Calculated properties

r²SCAN predicts that CaAgSe₂ (P1, No. 1) has a ΔE_f of -1.18 eV atom⁻¹.